DFT results

## Ru3OsSi4 in #166
r²SCAN results
mass per unit volume: 10.10 g/cc
formation energy with respect to competing phases: 20 meV/atom
cohesive energy per atom: 6.28 eV per atom
electronic density of states at the Fermi level N(E_F): 0.12 per eV per atom

## cesium molybdenyl iodate (CsMoO3(IO3)) in #33
r²SCAN results
mass per unit volume: 4.85 g/cc
formation energy with respect to competing phases: -15 meV/atom
cohesive energy per atom: 4.24 eV per atom

## Cs4Br9Cl3 in Pmn21
r²SCAN+rVV10 results
mass per unit volume: 3.91 g/cc
formation energy with respect to competing phases: 0 meV/atom
cohesive energy per atom: 2.47 eV per atom

## Hf6FeSb2 in P-62m
r²SCAN results
mass per unit volume: 12.28 g/cc
formation energy with respect to competing phases: -19 meV/atom
cohesive energy per atom: 5.76 eV per atom
electronic density of states at the Fermi level N(E_F): 0.72 per eV per atom

## ScThN2 in #166
r²SCAN results
mass per unit volume: 8.80 g/cc
formation energy with respect to competing phases: 155 meV/atom
cohesive energy per atom: 6.68 eV per atom
electronic density of states at the Fermi level N(E_F): 0.27 per eV per atom

## Ca8As in #164
r²SCAN results
mass per unit volume: 1.73 g/cc
cohesive energy per atom: 2.47 eV per atom

## Na2CuAs in Cmcm
r²SCAN results
mass per unit volume: 3.70 g/cc
formation energy with respect to competing phases: -30 meV/atom
cohesive energy per atom: 2.70 eV per atom

## osmium disilicide (OsSi2) in #139, no spin
r²SCAN results
mass per unit volume: 10.24 g/cc
cohesive energy per atom: 5.73 eV per atom
electronic density of states at the Fermi level N(E_F): 0.60 per eV per atom
experiment: OsSi2 (orthorhombic, Cmce): density = 9.66 g/cm³ (X-ray density, X-ray diffraction)

## Sr4YbS5 in #87
r²SCAN results
mass per unit volume: 4.30 g/cc
cohesive energy per atom: 4.84 eV per atom
electronic density of states at the Fermi level N(E_F): 0.265 per eV per atom

## Ta2O3I4 in C2/m
r²SCAN+rVV10 results
mass per unit volume: 6.19 g/cc
formation energy with respect to competing phases: 32 meV/atom
cohesive energy per atom: 5.18 eV per atom

## CdInCl3 in #62
r²SCAN+rVV10 results
mass per unit volume: 4.31 g/cc
formation energy with respect to competing phases: -9 meV/atom
cohesive energy per atom: 2.85 eV per atom

## BaPt2Ge2 in #139
r²SCAN results
mass per unit volume: 9.91 g/cc
cohesive energy per atom: 5.00 eV per atom
electronic density of states at the Fermi level N(E_F): 0.487 per eV per atom

## potassium iodate (KIO3) in #8
r²SCAN results
mass per unit volume: 4.01 g/cc
formation energy with respect to competing phases: -95 meV/atom
cohesive energy per atom: 3.12 eV per atom
experiment: KIO3 (P1): density = 3.99 g/cm³

## AgI3 in #8
r²SCAN+rVV10 results
mass per unit volume: 5.65 g/cc
cohesive energy per atom: 1.99 eV per atom

## beta-platinum(IV) oxide
rev-vdW-DF2 results
mass per unit volume: 11.56 g/cc
experiment: PtO2 (phase not stated): density = 10200 kg/m³, or 10.2 g/cm³ (298 K)

## CsErCdTe3 in Cmcm
r²SCAN results
mass per unit volume: 5.81 g/cc
formation energy with respect to competing phases: -16 meV/atom
experiment: density = 6.016 g/cm³ (orthorhombic, X-ray density)

## Cs2Pd5Se6 in #166
r²SCAN results
mass per unit volume: 6.65 g/cc
formation energy with respect to competing phases: 77 meV/atom
cohesive energy per atom: 3.49 eV per atom
electronic density of states at the Fermi level N(E_F): 0.20 per eV per atom

## Ti2B2S in #194
r²SCAN+rVV10 results
mass per unit volume: 4.59 g/cc
formation energy with respect to competing phases: 26 meV/atom
cohesive energy per atom: 6.44 eV per atom
electronic density of states at the Fermi level N(E_F): 0.19 per eV per atom

## niobium diselenide (NbSe2) in #194
r²SCAN results
mass per unit volume: 5.99 g/cc
formation energy with respect to competing phases: 24 meV/atom
cohesive energy per atom: 4.81 eV per atom
electronic density of states at the Fermi level N(E_F): 0.58 per eV per atom
experiment: NbSe2 (hexagonal, P63/mmc): density = 6.3 g/cm³ (298 K)

## LuPdZn in P-62m
r²SCAN results
mass per unit volume: 10.35 g/cc
formation energy with respect to competing phases: 15 meV/atom
cohesive energy per atom: 4.05 eV per atom
electronic density of states at the Fermi level N(E_F): 0.68 per eV per atom

## platinum diselenide (PtSe2) in #227
r²SCAN results
mass per unit volume: 8.18 g/cc
formation energy with respect to competing phases: -112 meV/atom
cohesive energy per atom: 4.04 eV per atom
experiment: PtSe2 (P-3m1): density = 9.53 g/cm³

## rock salt tin monotelluride
r²SCAN results
mass per unit volume: 6.31 g/cc
cohesive energy per atom: 3.01 eV per atom
experiment: density = 6.44 g/cm³, cohesive energy = 568 kJ/mol (heats of formation)

## Ba4HgCdAs4 in #8
r²SCAN results
mass per unit volume: 5.87 g/cc
formation energy with respect to competing phases: 0 meV/atom
cohesive energy per atom: 3.24 eV per atom

## Li2ReRuP2 in #115
r²SCAN results
mass per unit volume: 6.49 g/cc
cohesive energy per atom: 4.53 eV per atom
electronic density of states at the Fermi level N(E_F): 0.519 per eV per atom

## GeBrCl in #31
optB88-vdW results
mass per unit volume: 3.70 g/cc

## BaCa3Zr4O12 in #146
r²SCAN results
mass per unit volume: 5.02 g/cc
formation energy with respect to competing phases: 13 meV/atom
cohesive energy per atom: 6.84 eV per atom

## RbTaCl6 in #216
r²SCAN+rVV10 results
mass per unit volume: 3.30 g/cc
formation energy with respect to competing phases: 24 meV/atom
cohesive energy per atom: 4.00 eV per atom

## Hf3Zr3TcBi2 in P-62m
r²SCAN results
mass per unit volume: 10.94 g/cc
formation energy with respect to competing phases: 31 meV/atom
cohesive energy per atom: 5.57 eV per atom
electronic density of states at the Fermi level N(E_F): 0.84 per eV per atom

## Li2VO2N in #44
r²SCAN+rVV10 results
mass per unit volume: 2.90 g/cc
formation energy with respect to competing phases: 32 meV/atom
cohesive energy per atom: 5.15 eV per atom

## ThBiAs in #139
r²SCAN+rVV10 results
mass per unit volume: 10.22 g/cc
formation energy with respect to competing phases: 52 meV/atom
cohesive energy per atom: 5.02 eV per atom
electronic density of states at the Fermi level N(E_F): 0.19 per eV per atom

## YPdAl in #62
r²SCAN results
mass per unit volume: 6.21 g/cc
formation energy with respect to competing phases: -51 meV/atom
cohesive energy per atom: 4.85 eV per atom
electronic density of states at the Fermi level N(E_F): 0.44 per eV per atom

## potassium azide (KN3) in #12
r²SCAN results
mass per unit volume: 1.66 g/cc
formation energy with respect to competing phases: 23 meV/atom
cohesive energy per atom: 3.97 eV per atom
experiment: KN3 (I4/mcm): density = 2.04 g/cm³ (293 K)